{"compound": "LaIr2Sn2", "space_group": "I4/mmm", "method": "r2SCAN", "energy of formation [eV/atom]": -0.58}
{"compound": "Eu4MgZn3Ge4", "space_group": "Imm2", "method": "r2SCAN", "remark": "doubtful: it includes the strain energy of another functional's geometry", "energy of formation [eV/atom]": -0.63}
{"compound": "InAl3AsPSb2", "space_group": "I2_12_12_1, #24", "method": "PBEsol", "energy of formation [eV/atom]": -0.20}
{"compound": "HfWS2Se2", "space_group": "P-3m1, #164", "method": "LDA", "energy of formation [eV/atom]": -1.07}
{"compound": "NiMn2S4", "space_group": "C2/m, #12", "method": "PET-OMat-S (machine-learned potential)", "remark": "not the ground state", "energy of formation [eV/atom]": -0.54}
{"compound": "Au3Ag4Zn2In3", "space_group": "P3m1, #156", "method": "r2SCAN+rVV10", "remark": "doubtful: it includes the strain energy of another functional's geometry", "energy of formation [eV/atom]": 0.02}
{"compound": "LaAuGa2Al4", "space_group": "P4/mmm, #123", "method": "TM", "energy of formation [eV/atom]": -0.45}
{"compound": "Ag4In3Sb", "space_group": "Cmmm", "method": "SCAN+rVV10", "remark": "doubtful: it includes the strain energy of another functional's geometry", "energy of formation [eV/atom]": 0.13}
{"compound": "Au3PSe4", "space_group": "I-42m, #121", "method": "r2SCAN", "energy of formation [eV/atom]": 0.07}
{"compound": "Sn8TeO7", "space_group": "Cm, #8", "method": "rev-vdW-DF2", "energy of formation [eV/atom]": -1.17}
{"compound": "AlHf2NbO8", "space_group": "I-4m2, #119", "method": "PBEsol", "energy of formation [eV/atom]": -3.05}
{"compound": "Sn3SeTe2", "space_group": "I4/mmm", "method": "LDA", "remark": "doubtful: it includes the strain energy of another functional's geometry", "energy of formation [eV/atom]": -0.29}